Formula  Space group  Case  Theory  Remark  Result
rhombohedral Ta4Li2O11  R-3c  -  r2SCANh  without LO-TO splitting  maximum zone-center phonon frequency (no LO-TO splitting) 910 cm⁻¹
hexagonal Sn3AuPd5  P6_3/mcm  -  DFT-r2SCAN  -  net magnetization 0.00 μ_B/atom
orthorhombic RbSb  P2_12_12_1  -  strained cells' stresses (r2SCAN)  -  longitudinal modulus M passed to AMSET 20 GPa
MgCN2  R-3m  -  derived from AMSET without the carriers' screening of phonons (r2SCAN's bands fitted to HSE06's, with spin-orbit coupling), and from the phonons' Boltzmann equation (r2SCAN)  -  maximum n-type thermoelectric figure of merit at 600 K (κL scaled from 300 K) 0.0314
tetragonal Al3TaTi4  P4/mmm  temperature: 300  PET-OMat, anharmonic (SCPH), on a structure that the potential relaxed and DFT didn't  -  minimum static SCPH frequency in the supercell at 300 K with a machine-learning interatomic potential 56 cm⁻¹; static ω of the softest cell-doubling phonon (T = 300 K, SCPH, ML potential) 71 cm⁻¹; degree of anharmonicity at 300 K with zero-point vibrations included (SCPH, ML potential) 0.18; vibrational contribution to the free energy at 300 K by SCPH with a machine-learned force field (MLFF) -1.1 meV per atom; dynamical stabilization temperature (SCPH, machine-learned potential) 0.0 K; anharmonicity score at 300 K for classical nuclei from SCPH with an ML potential 0.18
monoclinic In3LaN4  Cm  -  Boltzmann equation in r2SCAN  -  relative coherence contribution to the lattice thermal conductivity at 300 K (BTE, r2SCAN) 0.00 %; ratio of largest to smallest principal lattice thermal conductivity at 300 K from the phonon Boltzmann equation at the r²SCAN level 1.66; κ_lat along the lowest-conductivity axis (T = 300 K, r²SCAN) 14.2 W/m·K; r2SCAN BTE mode-averaged phonon linewidth normalized by frequency at 300 K 0.60 %; orientation-averaged phonon thermal conductivity at 300 K from r²SCAN Boltzmann transport calculations 19.04 W/m·K
monoclinic Ti6Na2O13  C2/m  gap: HSE06, wavelength: 589, thickness: 500  r2SCAN with independent particles and HSE06's gap  -  difference in optical absorption threshold between polarizations 0.03 eV; optical absorption coefficient α at 589 nm 0.00 per μm; photovoltaic efficiency limit for an absorber thickness of 500 nm 0.0 %; independent-particle electronic dielectric constant 4.42; V-number 23.1
orthorhombic SnTi3O  Cmcm  -  Ziman's formula (on r2SCAN's electron-phonon coupling, with PBEsol's spin-orbit correction)  -  temperature coefficient of the phonon-limited resistivity at 300 K (r2SCAN, with any spin-orbit correction) 0.377 % per K
double perovskite NbScCa2O6  -  -  DFT-HSE06  -  net magnetization 0.00 μ_B/atom
TbFeGe  P4/nmm  -  DFT-r2SCAN  4f moments left out  net magnetization 0.92 μ_B/atom
tetragonal RhNiGe4  P4/mmm  -  Meep, on r2SCAN  -  image contrast of the mask's dense lines 91.2 %; mask ΔBF between two pitches 11.8 nm
tetragonal AlGaSb2  P-4m2  -  DFT-r2SCAN  -  calculated Eg 0.74 eV